Computed values

With PET-OMat-S (machine-learned potential), we obtain for La₄Se₃SCl₄ (#6) (-1.2% isotropic strain within the (001) plane) a V/N of 24.8 A^3/atom.
Calculations on LuScIn₂N₄ (#65) with HSE yield an enthalpy of formation of -0.82 eV/atom.